First-principles data

formula  system  functional  remark  result
the aqueous cleavage of the Si-Si bond of SiH2-Si on an edge of a ten-atom cage cut from silicon and capped with H, as on a (100) face (a cluster model of silicon) by OH⁻  3 further explicit waters, etchant at 1 mol/L, associative path  PBE0-D3(BJ)/SMD//B3LYP-D4  this method missed its lab check  Gibbs free energy barrier at 25 °C (largest rise from the reactants or any preceding minimum) 57.7 kJ mol⁻¹; log10 of the Eyring rate constant per bond (s⁻¹) at 25 °C and 1 M etchant 2.7
aqueous Ge-H hydrolysis of the SiGe model cluster GeH(SiH3)F-H by H2O  3 additional explicit water molecules, pure water, associative mechanism  LC-ωPBE-D3(BJ)/SMD//B3LYP-D4  this method missed its lab check; ωB97M-V's barriers for Ge and SiGe are far above those from measured etch rates  Gibbs free energy barrier at 25 °C (largest rise from the reactants or any preceding minimum) 136.9 kJ mol⁻¹; log10 of the Eyring rate constant per bond (s⁻¹) in pure water at 25 °C -11.2
Si-C bond-breaking step in wet etching of low-k SiCOH (modeled by the Si(OH)2F-CH3 cluster) by HF in water  3 added explicit waters, c(etchant) = 1 mol/L, along the associative path  DLPNO-CCSD(T)/CBS//B3LYP-D4 plus ωB97M-V/SMD solvation  this method missed its lab check  Gibbs free energy barrier at 25 °C (largest rise from the reactants or any preceding minimum) 159.6 kJ mol⁻¹; log10 of the Eyring rate constant per bond (s⁻¹) at 25 °C and 1 M etchant -15.2
Si(OH)3–OSi(OH)3 + H2O (aqueous Si–O cleavage, SiO2 cluster model)  alt. to lowest path found, associative mechanism, pure H₂O, 4 additional explicit H₂O  ωB97M-V/SMD//B3LYP-D4  this method missed its lab check  Gibbs free energy barrier at 25 °C (largest rise from the reactants or any preceding minimum) 83.1 kJ mol⁻¹
the aqueous cleavage of the Si-O bond of Si(OH)3-OH by H2O2 (keeping its O-O bond)  3 further explicit waters, etchant at 1 mol/L, associative path  ωB97M-V/C-PCM//B3LYP-D4  this method missed its lab check  Gibbs free energy barrier at 25 °C (largest rise from the reactants or any preceding minimum) 78.2 kJ mol⁻¹; log10 of the Eyring rate constant per bond (s⁻¹) at 25 °C and 1 M etchant -0.9
cleavage of the Si–O bond of Si(OH)2F-OH by HF in the presence of H3O⁺ in water  3 extra explicit H2O, [preassociated etchant] = 1 M, associative mechanism  ωB97M-V/C-PCM//B3LYP-D4  this method missed its lab check  Gibbs free energy barrier at 25 °C (largest rise from the reactants or any preceding minimum) 54.8 kJ mol⁻¹; log10 k (Eyring, per bond, k in s⁻¹, 25 °C, 1 M preassociated etchant) 3.2
Zr-N scission by HF2⁻ at an oxidized Zr nitride surface (aqueous, cluster model Zr(OH)3-NHZr(OH)3)  with 3 extra explicit water molecules and 1 M etchant, route where the new group first attaches to the metal  LC-ωPBE-D3(BJ)/SMD//B3LYP-D4  this method missed its lab check; rough, as its top isn't a saddle; the metal has fewer neighbors than in many solids, so may react far more easily than its film; the metal may hold too few waters; ωB97M-V's barriers on metals are below measured ones; forms with a further bridge, which can be much lower, were left out  Gibbs free energy barrier at 25 °C (largest rise from the reactants or any preceding minimum) 70.5 kJ mol⁻¹; log10 of the Eyring rate constant per bond (s⁻¹) at 25 °C and 1 M etchant 0.4
aqueous cleavage of the Si-Si bond of Si(OH)-Si across the dimer of a nine-atom cage cut from Si(100) and capped with H (a cluster model of silicon) by HF  3 added explicit waters, c(etchant) = 1 mol/L, along the associative path  LC-ωPBE-D3(BJ)/SMD//B3LYP-D4  this method missed its lab check  Gibbs free energy barrier at 25 °C (largest rise from the reactants or any preceding minimum) 77.4 kJ mol⁻¹; log10 of the Eyring rate constant per bond (s⁻¹) at 25 °C and 1 M etchant -0.8